the Langmuir–Hinshelwood step SiH₄* + F* → SiH₃* + HF* on F-precovered (16.3 F per nm²), Si-terminated NbSi₂(10-12) (A = 1.53 nm²) was studied in rev-vdW-DF2 (remark: this method missed its lab check on clean surfaces' barriers; the surface itself rearranges; it may split as it lands; the layer rearranges into a higher form than its reference, and a lower one may exist; the layer has a lower arrangement that the search missed; may include a further rebuilding of the surface; only an estimate, as no saddle converged), where its activation energy relative to the separately adsorbed reactants equals 2.79 eV.
The Al_Y–Ge_Y complex in cubic Y₂O₃ (charge -1, C1 symmetry, local vibrational mode: the 2nd highest of 3 found about its light atoms, mainly a stretch of O-Al) was studied in RPBE at r²SCAN's lattice (remark: its lab check passed, but had no case like this), where its harmonic frequency equals 638 cm⁻¹.
Within r²SCAN ΔSCF on HSE06 geometries, an O atom (bonded to 2 Al at 1.75 to 1.76 Å and 1 Ga at 1.94 Å; 3.9 Å from the defect's centre; 1.2 Å into the amorphous Al2O3 from the interface) at an O vacancy with 2 N in place of 2 O beside it (charge +2; 0.8 Å into the amorphous InGaZnO4 from the interface) in a stack of amorphous Al₂O₃/amorphous InGaZnO₄ heterostructure (remark: atoms' shifts narrowly missed their lab check; one small model of the interface; includes a wider rearrangement of the stack) is found to have an O 1s binding energy shift relative to the average inside the defect-free amorphous Al₂O₃ of 0.39 eV.
Mo_Zr in monoclinic ZrO₂ (space group P2₁/c, no. 14) (energetically preferred configuration in each charge state) was studied in DFT-HSE06 (remark: the supercell may bias an open shell's anisotropy; not checked against measurements), where its change in formation energy per unit tensile biaxial strain in the (001) plane for charge state +1 with the Fermi level at the valence band maximum equals 137 meV/% and its rate of change of formation energy with axial tensile strain, stress applied along [100] only, charge +1, electron chemical potential at the valence band maximum equals 65 meV/%.
Si–C bond cleavage in the SiC or SiCO cluster model SiF₃-CH₂Si(OH)₃ by OH⁻ in aqueous solution (3 additional explicit water molecules, 1 M etchant, associative mechanism) was studied in ωB97M-V/C-PCM//B3LYP-D4 (remark: this method missed its lab check), where its Gibbs free energy of activation ΔG‡ at 25 °C for the greatest climb from the reactants or any previously reached minimum (whether or not on the path) equals 145.1 kJ mol⁻¹ and its per-bond log10 TST rate (rate in s⁻¹) for 1 M etchant at T = 25 °C equals -12.6.
Within harmonic transition-state theory on RPBE//rev-vdW-DF2, the reaction MoH2(EtCp)2* → MoH2(cyclo[C(CH2CH2)CHCHCHCH])(EtCp)* + H* on Mo(110) precovered with 1.7 (EtCp) per nm² (A = 1.75 nm²) (remark: an adsorbate's ring lies on the surface, and has nearly left its metal; may be too fast, as any rise to the separated fragments isn't counted) is found to have a log10 of the forward rate constant in s⁻¹ at 200 °C of -4.4, a log10 of the forward rate constant in s⁻¹ at 300 °C of -1.6 and a log10 of the forward rate constant in s⁻¹ at 400 °C of 0.5.
Within HSE06 on r²SCAN geometries, a Ga atom (bonded to 4 O; 3.20 Å from the defect) at an O vacancy with one H 2.6 Å away (charge -1; as H on metal; the missing O was bonded to 2 In and 2 Zn; the metals nearest to the vacant site are In at 1.6 Å, In at 2.0 Å, Zn at 2.2 Å, Zn at 2.3 Å and Ga at 3.4 Å) in amorphous InGaZnO4 of low density (5.24 g/cm³) (remark: such values missed their lab check; a learned potential made the glass; metals trap two of the electrons, and in HSE06 such forms are almost never as stable as charge +1) is found to have a ⁷¹Ga C_Q of 26.5 MHz.
An O atom (bonded to 1 In and 2 Ga; 3.99 Å from the defect) at interstitial H (charge +1; as a hydroxyl; nearest metals In at 2.4 Å, Ga at 2.4 Å, Ga at 2.5 Å, In at 2.6 Å and In at 3.8 Å) in amorphous In-Ga-O with In:Ga = 1:1 was studied in DFT-r2SCAN (remark: such values missed their lab check; a learned potential made the glass), where its ¹⁷O C_Q equals 6.10 MHz and its ηQ equals 0.26.
The etch step F2(g) → F (on a further Ge and a further Ge) + F (on the site's neighbour Ge), with the surface's Ge-Ge parted (the first reaction of F2 near the Si-Ge back bond of (*Ge)(*GeF)(*Si)SiF) on Si0.5Ge0.5(100)-(2×1), with one F on each dimer atom (near the site: one Ge that starts bonded to Si at 2.39, Ge at 2.44, Ge at 2.44 and Ge at 2.45 Å, 1.22 nm² cell) was studied in rev-vdW-DF2//r²SCAN+rVV10 (remark: not checked against measurements; one random arrangement of the alloy), where its ΔE_ads prior to reaction (< 0 when bound) equals -0.22 eV and its energy of reaction (infinitely separated reactants to product) equals -4.61 eV.
Within HISS, the Ge_Ga–Li_Ga complex in α-GaN (total spin moment of 1 μB in the 0 charge state and 0 μB in the -1 charge state) is found to have a configuration coordinate displacement ΔQ for the 0/-1 transition of 1.95 amu^½ Å and a largest shift in atomic position between the relaxed 0 and -1 charge states of 0.26 angstrom.
Within DFT-PBEsol, the band of the antisymmetric deformation of CH3 bonded to Ru and Si (the lower in wavenumber of 2 such; 2 modes per cell) at the reacting site before the step SiMe3* → SiMe2* + Me* (earlier: SiMe3(NMe2) dissociates at its bond to NMe2) on bare Ru(0001) (1.0 nm² cell) (remark: such values missed their lab check in r2SCAN+rVV10) is found to have a mean harmonic wavenumber weighted by IR intensity of 1219 cm⁻¹.
Within harmonic transition-state theory on RPBE//rev-vdW-DF2, the reaction NH3* → NH2* + H* on Si-terminated Mo5Si3(110) is found to have a log10 of the forward rate constant in s⁻¹ at 200 °C of 3.0, a log10 of the forward rate constant in s⁻¹ at 300 °C of 4.6, a log10 of the forward rate constant in s⁻¹ at 400 °C of 5.7, a common logarithm of the rate constant of the back reaction in s⁻¹ per site, at 300 °C and unit coverages of -1.8 and a log10 of the reactive sticking probability at 300 °C of -7.8.
substitutional Cu on the Ni site at the Σ5(210)[001] symmetric tilt grain boundary of CsCl-type NiAl (with 1.36 solute atoms per square nanometre) was studied in DFT-PBEsol (remark: not checked against measurements), where its E_seg at the most stable site vs. the same site type in bulk NiAl (negative if bound) equals -0.29 eV.
Cd_Sc in ordered Sc₀.₁₂₅Al₀.₈₇₅N (space group Cm, no. 8) (alloy with an ordered atomic arrangement) was studied in DFT-HSE06 (remark: not checked against measurements), where its emission linewidth at 300 K for electron capture by the 0 charge state equals 0.53 eV.
Zr–O bond cleavage in Zr(OH)₃-OZr(OH)₃ (a cluster model of ZrO₂) by OH⁻ in aqueous solution (hydrolysis in 1 M etchant with 2 extra explicit solvent waters) was studied in ωB97M-V/SMD//B3LYP-D4 (remark: this method missed its lab check; includes the metal's uptake of water; the metal may hold too few waters; forms with a further bridge, which can be much lower, were left out), where its Gibbs energy change ΔG for forming the prereaction complex from the separated reactants at 25 °C equals -99.9 kJ mol⁻¹, its free energy barrier to Zr–O bond breaking measured from the isolated reactants at 25 °C equals -52.3 kJ mol⁻¹ and its relative Gibbs energy of the post-reaction complex (25 °C, separated reactants as zero) equals -62.8 kJ mol⁻¹.
Within r²SCAN+rVV10 with HSE06 band edges, Gd on Sb's site in orthorhombic Sb2Se3 (space group Pnma) (on the 4c site with 6 Se neighbours at a mean 2.95 Å) is found to have a zero-phonon transition energy for electron capture by the q = +2 defect of 0.83 eV.